Computed values

* aluminum in Fm-3m, no. 225, randomly distributed I_Al substitutional defects, 2.9 defects per 100 lattice sites, static lattice, directionally averaged: LDA + Kubo-Greenwood on PBEsol geometries (remark: many defects may have changed form on relaxing; a cell changed shape, which a film might not allow) residual electrical resistivity 9.6 μΩ cm, concentration-normalised residual resistivity of the defects 3.3 μΩ cm per % of sites
* amorphous W54B36N10, melt-quenched, atoms at rest: LDA + Kubo-Greenwood on PBEsol geometries (remark: the same calculation in r2SCAN missed its lab check on glasses; some light atoms bonded to each other; a learned potential made the glass) residual electrical resistivity 171 μΩ cm